compound  method  singlet TS entropy with respect to the isolated reactants (step 1 of 2, 298 K, 1 bar) [J/(mol K)]  ΔZPE‡ relative to separated reactants (singlet path, step 1 of 2) [kJ/mol]
gas-phase reaction SiCl(NH₂)₃ + NH₃ → Si(NH₂)₄ + HCl  ωB97X-D3(BJ)  -161.5  14.5